Simulation summary

formula & symmetry & method & remark & electron effective mass m* [mₑ] \\
\hline
Ca₂VO₃ & Immm & r²SCAN & doubtful & 1.41 \\